Calculated properties

Calculations on the (001) orthorhombic Ce1 Zn3 surface (space group Pnma, orthorhombic) (terminated by Ce over Zn) with DFT-r2SCAN yield a local moment on the cerium atoms nearest the surface of 1.07 μ_B.

Calculations on the (001) tetragonal Cu3 Ti2 surface (space group I4/mmm, tetragonal) (terminated by Cu over Ti) with DFT-r2SCAN yield a local moment on the titanium atoms nearest the surface of 0.85 μ_B.

Calculations on the (010) triclinic H10 Mn3 N4 O2 S8 Sb4 surface (space group P-1, triclinic) (terminated by Mn over HS) with r²SCAN+rVV10 yield a local moment on the manganese atoms nearest the surface of 3.73 μ_B.

With DFT-r2SCAN, we obtain for the (10-10) trigonal Al2 Fe7 surface (space group P-3m1, trigonal) (terminated by a half layer of Fe over Fe2Al) a local moment on the iron atoms nearest the surface of 2.88 μ_B.

With DFT-r2SCAN, we obtain for the (010) double perovskite NaPr2IrO6 surface (terminated by O over O) (remark: 4f moments left out) a local moment on the iridium atoms nearest the surface of 0.71 μ_B.

Calculations on the (103) orthorhombic O3 Ti2 surface (space group Immm, orthorhombic) (terminated by TiO over O) with r²SCAN+U yield a local moment on the titanium atoms nearest the surface of 0.67 μ_B.

Calculations on the (20-1) monoclinic Fe1 Ni1 surface (space group C2/m, monoclinic) (terminated by Fe over Ni) with DFT-r2SCAN yield a local moment on the iron atoms nearest the surface of 3.08 μ_B and a local moment on the nickel atoms nearest the surface of 0.90 μ_B.

With DFT-r2SCAN, we obtain for the (100) cubic F6 Hf1 Pd1 surface (space group Fm-3m, cubic) (terminated by F over PdHfF4) a local moment on the palladium atoms nearest the surface of 1.42 μ_B.